DFT results

| Compound | System | Theory | TS bond length of the new H-O bond [Å] | TS bond length of the new Ti-O bond [Å] | TS bond length of the scissile O-H bond [Å] | TS bond length of the scissile Ti-O bond [Å] | Lower limit on ν$_{i}$ of the TS imaginary mode [cm^-1] |
|---|---|---|---|---|---|---|---|
| hydroxylated α-Al2O3(0001), with 15.3 bridging OH per nm² | reaction O-H* + Ti(OMe)4 → O-Ti(OMe)3* + MeOH (first ligand exchange), 1.37 nm² cell | r²SCAN+rVV10 | 1.26 | 2.11 | 1.14 | 2.13 | 476 |